First-principles data

Formula, Symmetry, Case, Theory, Result
Sn4PtS8Se2, "Cm, #8", -, TASK, calculated max. energy gap near E_F 1.868 eV; calculated highest occupied to lowest unoccupied eigenvalue gap 1.868 eV
magnesium molybdenum oxide MgMoO4, "Cmcm, #63", "neutral copper interstitial (Cu_i), 36-atom simulation cell", PBEsol+U, cell spin magnetic moment 1 μB; largest atomic spin magnetic moment 0.619 μB